First-principles data

## Mg-doped layered hexagonal BeO (41.7% of cation sites, layers held flat), stress-free, one quasi-random Be28Mg20O48 cell
HSE06 on r²SCAN+rVV10 geometries results
remark: not checked against measurements
valence band top measured from that of the wurtzite phase, using anion alignment: 0.45 eV
LUMO level relative to the wurtzite phase's LUMO, aligned at the anions: -0.14 eV

## rutile SnO2 in P42/mnm, N on O's site next to N on O's site, charge +2, spin 1, about C1 symmetry, nucleus: Sn with 5 O at 2.00 to 2.06 Å and 1 N at 2.26 Å, 3.17 Å from the atom with the most spin
r²SCAN on HSE06 geometries results
remark: the isotropic part lacks core polarization
a_iso(¹¹⁹Sn): -342 MHz
anisotropic ¹¹⁹Sn hyperfine coupling constant b (A∥ = a + 2b): -17.4 MHz

## second intermediate in the aqueous oxidation of the Ga-N bond of GaCl2(H2O)-NH2 (a cluster model of GaN) by Br2, 3 further explicit waters, etchant at 1 mol/L, multistep oxidation; at this point: with the bond whole and no new group other than water on the metal after the oxidant has split
ωB97M-V/SMD//B3LYP-D4 results
bond order (Wiberg) of the Ga–N linkage to the departing fragment: 0.37
central Ga atomic charge (IAO): 1.02 e
IAO partial charge of the leaving nitrogen atom: -0.66 e

## rutile GeO2, diffusion of oxygen-site chlorine via oxygen vacancies, path: the lowest for long-range travel, charge +3
r2SCAN results
remark: the pair may not be bound; a rival form or path lies close; not checked against measurements
migration barrier at a hydrostatic volumetric strain of -1.5%: 1.879 eV
migration barrier at a hydrostatic volumetric strain of +1.5%: 1.795 eV
E_m at -2% biaxial (001) in-plane strain: 1.850 eV
E_m at +2% biaxial (001) in-plane strain: 1.786 eV
migration energy at -1% strain under uniaxial stress along [100], most favorable orientation: 1.814 eV
migration energy at +1% strain under uniaxial stress along [100], most favorable orientation: 1.805 eV

## HfB2 in P6/mmm, F migration by the interstitial mechanism, at the highest saddle for diffusion in three dimensions, F next to 2 B
r2SCAN results
remark: rough, from a coarse k-mesh
trace of the relaxation volume tensor: 13.9 Å^3

## H interstitial close to the Si(111)/SiO2 interface, 0.8 Å into the Si from interface 1, bonded to 2 Si at charge +1, bonded to 1 Si at charge -1
HSE06 results
remark: one site in one model; its depth differs with its charge; this method missed its lab check
defect level (+1/-1) above E_V of silicon: 0.93 eV
E_C − E_t (+1/-1, Si): 0.20 eV
ε(+1/-1) − E_VBM, a-SiO2: 4.43 eV
(+1/-1) charge transition level below the CBM of amorphous SiO2: 3.05 eV

## near-interfacial O_i defect in an a-Al2O3/a-SiO2 stack, 0.9 Å into the amorphous Al2O3 from interface 2, bonded to 4 Al at charge +2, bonded to 4 Al at charge -2
HSE06 results
remark: one site in one model; the glass itself may hold the carrier; the defect moves or rebonds away from this site; an unsure charge correction; this method missed its lab check; includes rebonding
mass-weighted distortion ΔQ (+2/0): 14.1 amu^½ Å

## zinc-blende ZnS in F-43m, Pt on Zn's site
r2SCAN results
nearest-neighbour Pt–S distance, charge state 0: 2.35 angstrom
magnitude of the Pt displacement from its lattice site for defect charge 0: 0.29 angstrom
nearest-neighbour Pt–S distance, charge state -1: 2.30 angstrom
magnitude of the Pt displacement from its lattice site for defect charge -1: 0.71 angstrom
nearest-neighbour Pt–S distance, charge state -2: 2.25 angstrom
magnitude of the Pt displacement from its lattice site for defect charge -2: 1.11 angstrom

## single Zn atom on free-standing ML 1H-MoTe2 with one empty Te column
RPBE on r²SCAN+rVV10 geometries results
remark: not checked against measurements; the path didn't fully converge; may not be converged; assumes that the spin changes freely; leaving the opening costs more; at its deepest site the atom has taken the place of one Mo, which it pushed off
E_b for penetration through the sheet, from the most stable site: 0.67 eV

## 4H-SiC, phosphorus substitutional on silicon paired with a vanadium substitutional on silicon, in its lowest form at each charge
DD-r²SCAN results
remark: the pair may not be bound; not checked against measurements
(+1/+2) thermodynamic transition level above the valence band edge: 0.68 eV
pressure coefficient of the energy separation from the VBM up to the (+2/+1) level: 10 meV/GPa
pressure coefficient of the depth of the (+2/+1) charge transition level below the conduction band edge: -7 meV/GPa

## free-standing α-Al2O3(11-20) slab (corundum, R-3c) with 6 cation layers, indexed on a 4.8 × 4.8 × 13.0 Å cell, with 1 × (3 O replaced by 2 N) on each face per 36 Å² cell
r²SCAN+rVV10 results
remark: not checked against measurements
average bond length in cation layer 1 from the surface (averaged over both surfaces): 1.887 angstrom
average bond length in cation layer 2 from the surface (averaged over both surfaces): 1.901 angstrom
average bond length in cation layer 3 from the surface (averaged over both surfaces): 1.899 angstrom

## amorphous SiBCN with 8% H (modelled as Si28B24N54C8H10), reaction B-C + HBr → B-Br + H-C of one molecule with one B-C bond, at one 1.57 Å bond picked as typical, with the attacked B bonded to 2 N and 1 C, and the leaving C to 2 B and 2 Si at angles of 108°, 113° and 114° to the bond
r²SCAN+rVV10 results
remark: the glass is a bond-switching model; this glass's gap and easiest reactions may be those of defects
zero-point energy correction to the pre-reaction complex energy (relative to the free gas and the empty glass): 0.08 eV
zero-point vibrational energy correction to the reaction energy (isolated molecule and bare glass as reactants): 0.18 eV

## amorphous indium gallium zinc oxide with an atomic ratio of In:Ga:Zn = 10:1:1, O atom (bonded to 3 In at 2.02 to 2.18 Å), defect-free, quenched sample 5
HSE06 on r²SCAN geometries results
remark: such values missed their lab check; a learned potential made the glass
¹⁷O NMR quadrupolar coupling parameter C_Q: 2.54 MHz

## amorphous indium gallium zinc oxide with an atomic ratio of In:Ga:Zn = 1:3:2, O atom (bonded to 1 In, 1 Ga and 2 Zn; 3.79 Å from the defect) at interstitial H (charge +1; as a hydroxyl; nearest metals Ga at 2.4 Å, Ga at 2.5 Å, Ga at 2.5 Å, Zn at 2.6 Å and In at 3.1 Å)
LAK on r²SCAN geometries results
remark: such values missed their lab check; a learned potential made the glass
¹⁷O NMR quadrupolar coupling parameter C_Q: -1.68 MHz

## Ru in P63/mmc, #194, randomly distributed Hf_Ru substitutional defects, 12.0 per 100 lattice sites
PBEsol results
typical Hf–Hf nearest-neighbor distance: 2.89 angstrom
typical distance d(Hf–Ru) to the closest Ru atom: 2.63 angstrom
typical Ru–Ru nearest-neighbor distance: 2.60 angstrom

## SiH3N(CH3)2* → N(CH3)2* + SiH3* step on Si-terminated CoSi2(111) already holding 6.3 CH2CHCH2* per nm², 1.12 nm² cell
RPBE//rev-vdW-DF2 results
remark: the surface itself rearranges; the barrier may be too high, as the path starts above the reactants' lowest state; the layer rearranges into a higher form than its reference, and a lower one may exist; the search may have missed a lower arrangement of the layer; the barrier may be too low, as DFT didn't follow the whole path; a lower path may have been missed; the reactant is unbound in this method, so this means little
transition-state energy relative to the adsorbed reactant: 8.69 eV

## bromine loss from adsorbed SiBr3Cl (SiBr3Cl* → SiBr2Cl* + Br*) on the Mo/Si-terminated (110) slab of tetragonal MoSi2
optB88-vdW//rev-vdW-DF2 results
remark: not checked against measurements
ΔE of reaction with adsorbates at infinite separation: -0.55 eV

## low-quartz SiO2 (0001) surface capped with F at 9.7 atoms per nm², etch step (*O)SiF3 + CF4(g) → *OCF3 + SiF4(g) (CF4 breaking the last Si-O back bond; once the site has reacted with 1 HF), 1.44 nm² cell
r²SCAN+rVV10 results
remark: one edge is a state of the slab's back
lowest unoccupied eigenvalue of the reacted slab, referenced to the vacuum level, with no gas-phase products present: -2.65 eV

## a bilayer of H-MoSTe (S-Mo-Te from the bottom) in AbA CbC stacking, sites lettered from the bottom, anions in capitals
rev-vdW-DF2 with spin-orbit coupling results
remark: not checked against measurements; rough, as the gap is nearly or fully closed
highest valence-band energy minus the top-side vacuum energy, at 0.03 of the way from the Γ point to the K point: -3.575 eV
VBM weight on layer 1 from the bottom: 97 %
VBM weight on layer 2 from the bottom: 3 %
CBM at K vs. vacuum (top surface): -3.535 eV
layer 1 contribution to the CBM (layers counted from the bottom): 0.00 %
layer 2 contribution to the CBM (layers counted from the bottom): 100 %

## Hf0.5Zr0.5O2 in space group Pca2₁ (No. 29), (011) film at +1% biaxial strain, one quasi-random Hf16Zr16O64 cell
r²SCAN+rVV10 results
mean polar off-site displacement of the anion sublattice from fluorite: 0.279 angstrom

## Hf1 O4 Zr1 in Pc, #7, tungsten substitutional on hafnium paired with hydrogen in an interstitial position, polar orthorhombic phase, Hf and Zr in alternate (001) planes, charge -1, spin 1, about C1 symmetry, nucleus: O with 1 W at 2.14 Å, 2 Zr at 2.14 to 2.23 Å and 1 Hf at 2.28 Å, 2.14 Å from the atom with the most spin
r²SCAN on HSE06 geometries results
e²qQ/h for ¹⁷O: -1.61 MHz
∫(ρ↑ − ρ↓) dV over the atom's Voronoi cell: 0.087 electrons

## attack of HF2⁻(aq) that breaks the Sn–O bond of Sn(OH)3-OSi(OH)3 (a cluster representing tin silicate), 3 further explicit waters, etchant at 1 mol/L, an alternative to the lowest path found, a path on which the metal first binds the new group
ωB97M-V/C-PCM//B3LYP-D4 results
remark: this method missed its lab check; the metal has fewer neighbors than in many solids, so may react far more easily than its film; the metal may hold too few waters; ωB97M-V's barriers on metals are below measured ones; forms with a further bridge, which can be much lower, were left out
free energy of activation ΔG_act (25 °C, max. rise from reactants or any prior minimum): 51.3 kJ mol⁻¹

## vapor-phase oxidative addition (OA) step CoH(PF3)3 + H2 → CoH3(PF3)3
r²SCAN-D4//ωB97X-D3(BJ) results
remark: the same calculation in ωB97M-V missed its lab check on activation energies
TS enthalpy at 298 K relative to separated reactants (singlet pathway, step 2 of 2): -93.0 kJ mol⁻¹

## cubic diamond (C), lanthanum on a lattice site, neutral, 1 unpaired electron
PBEsol (partly with r²SCAN force constants) + T-matrix and Boltzmann transport results
remark: the same calculation in r2SCAN missed its lab check; leaves out scattering by the defect's spin or reorientation; rough, as its electronic state depends on the k-points; the force constants are rough; sensitive to a small gap between the defect's levels
lattice thermal conductivity κ_L (300 K, 1e17 defects/cm³): 2290 W/(m·K)
lattice thermal conductivity (LTC) with 1 × 10^18 defects/cm^3 at T = 300 K: 2090 W/(m·K)
300 K lattice thermal conductivity at a defect density of 1E19 cm-3: 1290 W/(m·K)
lattice thermal conductivity κ_L (300 K, 1e20 defects/cm³): 366 W/(m·K)